PdCo2InSb (P3m1) by MACE-MPA-0 (machine-learned potential) -> softest optical mode frequency at q = 0 (negative if unstable) 80.94 cm⁻¹
Cu1 Lu2 O4 (Cmce), at the lattice parameters of La2CuO4 by PBEsol+DMFT -> long-time d-shell moment in the paramagnet (maximum over sites) 0.841 μ_B, maximum equal-time d-shell moment 0.938 μ_B
CsKH2S2 (Pm) by r2SCAN+SOC -> ΔHf -0.9 eV per atom
Br6 Ga1 In2 Na1 (R-3) by PBEsol (remark: without LO-TO splitting) -> highest optical phonon frequency at Γ 183 cm⁻¹
Au3 Cu1 (Pm-3m), sheared by +2.4% between the [110] and [001] axes by HSE06 -> E_strain 0.732 meV/atom, τ_shear 0.791 GPa
Nb2CuAg3 (P-6m2) by BLYP -> computed electronic band gap 0.0 eV
As2 Sc1 Ti2 Zr1 (I4mm) by HSE06 (remark: without LO-TO splitting) -> highest optical phonon frequency at Γ 356 cm⁻¹
Al4 N1 P3 (Pm-3m) by RPA@r2SCAN (remark: doubtful: the cell and its end members may not have kept one structure) -> mixing energy relative to AlN and AlP in the Fm-3m structure 397.8 meV/atom